{"formula": "Ge₂SnSi₃C₆", "sg": "P1, No. 1", "xc": "DFT-PBEsol", "remark": "doubtful: the cell and its end members may not have kept one structure", "mixing energy relative to GeSi₂C₃ and GeSn₂C₃ in the Cm structure [meV per atom]": 61.31}